formula; symmetry; case; theory; remark; result
hafnium monosilicide; Pnma, #62; substitutional Hf on the Si sublattice paired with a single Si vacancy; DFT (r2SCAN); "this method missed its lab check on diffusion in compounds; uses lower magnetic states in which it wasn't relaxed"; "E_m (∥ a) 3.58 eV; total activation enthalpy of diffusion along [100], ΔH_f + ΔH_m, at stoichiometry and 300 °C 9.68 eV; E_m along b 1.97 eV; E_f + E_m for diffusion along [010], stoichiometric crystal at 300 °C 8.08 eV; migration energy along the c axis 3.58 eV; c-axis diffusion activation energy Q, E_f + E_m, stoichiometric composition at 300 °C 9.68 eV"
amorphous SiO2 surface with an OH density of 4.1 nm⁻²; -; etch step (*O)2SiF2 + HF(g) + HF(g) → (*O)SiF3 + *OH + HF(g) (HF breaking the Si-O back bond, with a second HF as the proton's relay), initial first coordination shell of one Si: F at 1.58, 1.58 Å and O at 1.59, 1.61 Å, in-plane cell area 1.45 nm²; ωB97M-V//r2SCAN+rVV10 with a CCSD(T) cluster correction; "not checked against measurements; a better way to the gas may need less; one patch of a glass that a learned potential made; one site of one small amorphous model; the reference surface relaxed to a lower form; the surface is metastable, as it has a lower form"; desorption energy of the product molecule 0.65 eV
Hf; P63/mmc; prismatic ⟨a⟩ edge dislocation, Burgers vector 1/3⟨11-20⟩, line along [0001], glide plane (1-100), dipole array with cores 24 Å apart; DFT (PBEsol); "not checked against measurements; includes a splitting whose width the cell sets"; E_core (r_c = b) 0.279 eV/Å
beta-ZrF4 (100); -; reaction Zr* + F* + H(Me2amd)(g) → Zr(Me2amd)* + HF(g) (Me2amd = N,N'-dimethylacetamidinate) at a top Zr atom (originally bonded to 6 F), 1.54 nm² surface cell; RPBE//r2SCAN+rVV10; not checked against measurements; reaction energy of the ligand uptake step 0.77 eV
gaseous Al(OEt)3⁻; -; doublet, anion of: triethoxoaluminium; ωB97X-D3(BJ); -; "Al(center)–O(ligand) distance 1.763 angstrom; angle between two Al–O bonds 109 °"
CH3Cl adsorbed on Mo(111); -; -; rev-vdW-DF2; -; "ΔZPE_ads 0.02 eV; net atoms-in-molecules (AIM) charge of the adsorbate -0.03 e; work function change upon adsorption at one adsorbate per 1.2 nm² -0.52 eV; top harmonic vibrational frequency of the adsorbed species 3088 cm-1"
bare Rh(111); -; "Si atom (in ISi; bonded to I, and to 3 Rh of the surface) of reacted SiI4 (split into ISi (on Rh) and 3 × I (on Rh)), coverage 1.01 per nm²"; r2SCAN on r2SCAN+rVV10 geometries; other products may be lower; "initial-state Bader charge of Si (no core hole) 1.38 e; Q_Bader of Si (final state, incl. core-hole charge) 0.22 e; ΔN_Bader of the adsorbate (core-hole state minus ground state, overestimates charge transfer) 1.79"
the gas-phase reaction Bi(OMe)3 + H2O → Bi(OH)(OMe)2 + MeOH; -; -; CCSD(T)//PBE0-D3(BJ); "not checked against measurements; the barrier from the reactants' complex may be much higher"; enthalpy of activation, ΔH‡, at T = 298 K for a single step, with separated reactants as the zero of enthalpy 20.9 kJ mol⁻¹
V_O in amorphous In-Ga-O (In:Ga = 2:1 at. ratio); -; sample #7 (180 atoms), Fermi level at the CBM, relative to ½O2; hybrid DFT (HSE06); "a learned potential made the glass; not checked against measurements; corrected for the glass's own relaxation"; formation energy of the most stable site plus percolation barrier for migration, charge +2 2.74 eV
cubic rocksalt (B1) ZnO with 4.17% strontium substitution on the cation sublattice; -; fully relaxed, single Zn46Sr2O48 SQS; r2SCAN+rVV10; -; cell volume normalised by the number of cation sites 19.83 Å^3
molybdenum disilicide; I4/mmm, #139; freestanding 1.81 nm (110) film, 8 monolayers, 300 K, transport along [1-1-1]; PBEsol + non-self-consistent spin-orbit coupling on rescaled r2SCAN geometries; not checked against measurements; "ballistic conductance per unit width at E − E_F = -0.2 eV 5.72 G₀/nm; ballistic conductance per unit width at E − E_F = -0.1 eV 4.81 G₀/nm; ballistic conductance per unit width at E − E_F = +0.1 eV 7.32 G₀/nm; ballistic conductance per unit width at E − E_F = +0.2 eV 7.11 G₀/nm"
monoclinic HfO2(010) between TiN(001) electrodes with 7.5 more O per nm²; -; "N atom (bonded to 6 Ti at 2.07 to 2.25 Å; 4.4 Å into the electrode from the electrode's outer plane) in a stack"; DFT (r2SCAN); one small model of the interface; ground-state atoms-in-molecules (AIM) charge on N -1.81 e
wurtzite-type GaN with zinc substituted on 12.5% and molybdenum on 4.17% of the cation sites; -; stress-free, Ga40Zn6Mo2N48 SQS supercell, one configuration, monodomain; DFT (LDA); "not checked against measurements; the gap is narrow, which makes responses unsure"; "piezoelectric stress constant e33 0.88 C/m²; piezoelectric stress constant e31 -0.46 C/m²; piezoelectric stress constant e15 -0.26 C/m²; e31,eff of a substrate-clamped thin film -0.72 C/m²"
OH-terminated a-MoO3 (4.1 OH/nm²) as a model for molybdenum native oxide; -; "reaction [C6H6N]* + MoO2Cl2 → Cl* + [C6H6N]MoO2Cl at a full inhibitor layer of aniline (bound by aniline + OH* → C6H6N* + H2O; 2.7 per nm²), 1.46 nm² supercell"; r2SCAN+rVV10; "not checked against measurements; one patch of a glass that a learned potential made"; "energy change of reaction from isolated reactants to adsorbed products -0.53 eV; reaction energy to the fully separated products, referenced to the separated reactants 0.43 eV"
amorphous form of InGaZnO4; -; "Zn atom (bonded to 4 O; to 5 O without the defect; 2.16 Å from the defect) at an O vacancy (charge +2; the missing O was bonded to 1 Ga and 2 Zn; nearest metals Zn at 2.2 Å, Ga at 2.5 Å, Zn at 2.8 Å, Ga at 3.1 Å and Ga at 3.5 Å)"; DFT (r2SCAN); "such values missed their lab check; a learned potential made the glass"; "nuclear quadrupole coupling constant C_Q of ⁶⁷Zn 14.7 MHz; asymmetry η_Q of the quadrupole coupling tensor 0.62"
polar Pca2₁ phase of Hf0.5Zr0.5O2 with 3.12 cat.% Ca and compensating vacancies on 1.56% of O sites; -; ε = 0% (biaxial), (001) film, Zr16Hf15CaO63 SQS supercell, uniform P reversal, oxygen moving across the cation planes via a Pbcm structure; DFT (r2SCAN); "the same calculation in r2SCAN+rVV10 missed its lab check; real films switch at far lower fields"; "intrinsic coercive field from max. dE/dP along the path, forward switching 17.7 MV/cm; intrinsic coercive field from the maximum slope of the switching path, backward 17.7 MV/cm"